Simulation summary

H2SO4-mediated Ga–N bond scission in the GaN model cluster Ga(OH)2(H2O)-NHGa(OH)2(H2O) in water, 3 additional explicit water molecules, 1 M preassociated etchant, incoming ligand binds to the metal first
functional: ωB97M-V/SMD//B3LYP-D4
remark: this method missed its lab check; the vibrations don't confirm a saddle; includes the metal's uptake of water; the metal may hold too few waters; forms with a further bridge, which can be much lower, were left out
electronic energy of the first transition state relative to the separated reactants (Ga-O forms and H transfer): -106.5 kJ/mol

F⁻-induced Si–Ge bond scission in the SiGe model cluster SiH2F-GeH3 in water, extra explicit waters: 3, etchant: 1 M, mechanism: associative
functional: ωB97M-V/SMD//B3LYP-D4
remark: this method missed its lab check; no saddle was found, so a constrained structure stands in for it
electronic energy of the first transition state relative to the separated reactants (Si-F forms): -24.5 kJ/mol